Calculated properties

formula & symmetry & system & method & result \\
\hline
tetragonal Cd$_{2}$TiO$_{4}$ & P4$_{3}$22, tetragonal & - & mBJ & median energy of the optical transitions 7.011 eV \\
NaSbSe2 & C2/m & - & HSE06 & median energy of the optical transitions 3.923 eV \\
tetragonal Cs$_{3}$TlCd$_{2}$Ti$_{2}$O$_{8}$ & P$\bar{4}$, tetragonal & - & BEEF-vdW & median energy of the optical transitions 6.846 eV \\
Cu2InAlS4 & Fmm2 & - & PBEsol & median energy of the optical transitions 4.864 eV \\
triclinic InGa$_{3}$Al$_{2}$As$_{2}$Sb$_{4}$ & P1, triclinic & - & HSE06 & median energy of the optical transitions 4.030 eV \\
monoclinic Na$_{5}$CuAs$_{2}$ & C2/m, monoclinic & - & PBEsol & median energy of the optical transitions 2.979 eV \\
tetragonal ZrTiSi$_{2}$O$_{8}$ & I$\bar{4}$m2, tetragonal & - & MN15-L & median energy of the optical transitions 9.001 eV \\
BeAg2SiTe3Se & P1 & - & HSE06 & median energy of the optical transitions 5.244 eV; energy of mixing from BeAg2SiTe4 and BeAg2SiSe4 in the I-4 structure 9.800 meV/atom \\
ScBiGa4Al2N8 & Pm & - & HSE06 & median energy of the optical transitions 7.448 eV; energy of mixing from BiGa2AlN4 and ScGa2AlN4 in the Ama2 structure 10.31 meV/atom \\
monoclinic Mg$_{3}$SnSSe$_{3}$ & Cm, monoclinic & - & r2SCAN & median energy of the optical transitions 4.809 eV \\
Se8TeO3 & C2 & - & HSE06 & median energy of the optical transitions 3.763 eV \\
trigonal Ga$_{5}$AlN$_{5}$As & P3, trigonal & substitutional In on the Ga site (site 3 of 3), with 20% indium & r2SCAN & median energy of the optical transitions 6.394 eV \\